{"formula": "interface model of orthorhombic Hf0.5Zr0.5O2(100) on a-Al2O3", "case": "O atom (bonded to 1 Al at 1.77 Å, 1 Hf at 2.10 Å and 1 Zr at 2.10 Å; 4.8 Å from the defect's centre; 0.1 Å into the orthorhombic Hf0.5Zr0.5O2 from the interface) at interstitial O (charge -2; 3.4 Å into the amorphous Al2O3 from the interface) in a stack", "xc": "HSE06 ΔSCF", "remark": "atoms' shifts narrowly missed their lab check; one small model of the interface; the alloy is an ordered stand-in; includes a wider rearrangement of the stack; a lower structure may be missing", "defect-induced shift in the O 1s binding energy of the same atom [eV]": -0.36}
{"formula": "Si2N2O film on the Si(001) substrate", "case": "O atom (bonded to 2 Si at 1.59 to 1.60 Å with an angle of 120°; 3.8 Å from the defect's centre; 4.0 Å into the amorphous Si2N2O from the interface) at an N vacancy (charge +1; 0.7 Å into the amorphous Si2N2O from the interface) in a stack", "xc": "PBEsol ΔSCF on HSE06 geometries", "remark": "atoms' shifts narrowly missed their lab check; one small model of the interface; atoms move off their sites", "defect-induced shift in the O 1s binding energy of the same atom [eV]": 0.38, "O 1s ΔBE, initial-state part (with defect minus without, same atom) [eV]": 0.36, "final-state contribution to the O 1s core-level shift relative to the same atom without the defect [eV]": 0.02}
{"formula": "bare Si0.5Ge0.5(100), with buckled dimers (p(2×2))", "case": "O atom (bonded to C, and to Si of the surface) of intact adsorbed HCOOH, coverage 0.82 per nm²", "xc": "PBEsol ΔSCF on r2SCAN+rVV10 geometries", "remark": "not checked against measurements; one random arrangement of the alloy; less sure, as electrons probably drifted into a level that the hole pulls down", "O 1s core-level shift (CLS) from the line of O bound to C in gas-phase HCOOH [eV]": -0.33}
{"formula": "Al2O3 on indium-terminated (001) InP", "case": "O atom (bonded to 2 Al at 1.80 to 1.81 Å and 1 In at 2.25 Å; 2.3 Å from the defect's centre; 1.1 Å into the amorphous Al2O3 from the interface) at an In dangling bond (backed by two P and one O) (charge +1; 0.6 Å into the InP from the interface) in a stack", "xc": "PBEsol ΔSCF on HSE06 geometries", "remark": "atoms' shifts narrowly missed their lab check; one small model of the interface; the defect has rebonded away from its first site", "O 1s BE shift (reference: mean peak position inside the amorphous Al2O3, defect absent) [eV]": -0.21, "ΔE_init(O 1s) relative to the mean binding energy inside defect-free a-Al2O3 [eV]": 0.66, "screening contribution to the O 1s binding-energy shift with respect to the average inside the a-Al2O3 without the defect [eV]": -0.87}
{"formula": "Al2O3/4H-SiC(0001) stack", "case": "O atom (bonded to 3 Al at 1.74 to 1.92 Å; 2.2 Å from the defect's centre; 5.0 Å into the amorphous Al2O3 from the interface at the Si face (0001) of 4H-SiC) at an O vacancy (charge +2; 5.3 Å into the amorphous Al2O3 from the interface at the C face (000-1) of 4H-SiC) in a stack", "xc": "PBEsol ΔSCF on HSE06 geometries", "remark": "atoms' shifts narrowly missed their lab check; one small model of the interface; includes a wider rearrangement of the stack; not converged with the cell's size", "defect-induced shift in the O 1s binding energy of the same atom [eV]": 0.77, "O 1s ΔBE, initial-state part (with defect minus without, same atom) [eV]": 0.82}
{"formula": "α-Al2O3", "sg": "R-3c", "case": "La on Al's site next to interstitial O, charge 0, atom: O with 1 O at 1.44 Å, 2 Al at 1.83 to 1.97 Å and 1 La at 2.51 Å, bonded to the defect's own O", "xc": "HSE06 ΔSCF on r2SCAN geometries", "remark": "such values missed their lab check", "O 1s core-level binding energy shift from the defect-free crystal [eV]": 1.60}
{"formula": "amorphous In-Ga-Zn oxide (In:Ga:Zn = 1:1:4)", "case": "O atom (neighbours Ga at 1.96 Å (which has 4 O), Zn at 1.97 Å (4 O), Zn at 2.14 Å (4 O), Zn at 2.14 Å (4 O); 1.78 Å from the defect) at an O vacancy (charge +2; the missing O was bonded to 1 Ga and 3 Zn; nearest metals Ga at 1.8 Å, Zn at 2.0 Å, Zn at 2.3 Å, Zn at 2.5 Å and Ga at 2.9 Å)", "xc": "HSE06 ΔSCF on r2SCAN geometries", "remark": "not checked against measurements; a learned potential made the glass; without the cell's charged background, about 0.2 eV higher per unit of positive charge", "EB(O 1s) − ⟨EB(O 1s, defect-free film)⟩ [eV]": 0.68}
{"formula": "a-Al2O3/a-In3GaZn2O8 stack", "case": "O atom (bonded to 2 Al at 1.74 to 1.78 Å with an angle of 121°; 2.4 Å from the defect's centre; 0.4 Å into the amorphous In3GaZn2O8 from the interface) at C on O's site with added H (charge +5; 0.7 Å into the amorphous In3GaZn2O8 from the interface) in a stack", "xc": "PBEsol ΔSCF on HSE06 geometries", "remark": "atoms' shifts narrowly missed their lab check; one small model of the interface; includes a wider rearrangement of the stack; an unsure alignment; atoms move off their sites", "defect-induced shift in the O 1s binding energy of the same atom [eV]": -0.71, "O 1s ΔBE, initial-state part (with defect minus without, same atom) [eV]": -0.99, "final-state contribution to the O 1s core-level shift relative to the same atom without the defect [eV]": 0.28}